MACE-MPA-0 (machine-learned potential) run on InFe2GaO6 (space group #164), +1.5% biaxial strain in the (10-10) plane finished: volume per atom = 12 Å³/atom
PBEsol+D3 run on SiGe3O8 (space group Immm), -3% biaxial strain in the (001) plane finished: volume per atom = 9 Å³/atom